monoclinic ZnGa2S2Te2 [C2] by HISS → volume 26 Å3/atom
triclinic Ag2GaBSSe3 [P1] by PBEsol+D3(BJ) → volume 20 Å3/atom